compound, symmetry, system, method, result
K2HgGeTe4(100) surface, "I-42m, #121", -, r²SCAN, surface energy σ 0.21 J/m^2
Hf6N5, "C2/m, #12", -, GGA-PBEsol, bulk elastic modulus 250 GPa
SrMgHf7O16, "P1, #1", ISPIN = 1, PBE0, volume 12.3 Å^3/atom
Hf2AsTe2, R-3m, (0001) surface, r²SCAN+D4, work function 4.83 eV
HfPd4In3, "I4/mmm, #139", -, r²SCAN, bulk elastic modulus 141 GPa
BiZn15V16O48, P1, -, r²SCAN+U, ρ 5.26 g/cm^3; ΔE vs. competing phases 41 meV per atom
BaGd2NiO5, "Immm, #71", -, r²SCAN+U, ρ 7.73 g/cm^3; ΔE vs. competing phases -1 meV per atom
Mg3Pd4Sb, "R-3m, #166", -, r²SCAN+rVV10, bulk elastic modulus 116 GPa